DFT results

With rev-vdW-DF2, we obtain for the reaction Zn(hfac)* → Zn* + hfac* on Ru(0001) (hfac: hexafluoroacetylacetonate) (remark: this method missed its lab check; the saddle has no imaginary mode on a rigid slab; an earlier saddle may be higher) a forward activation barrier from the adsorbed reactant of 0.09 eV.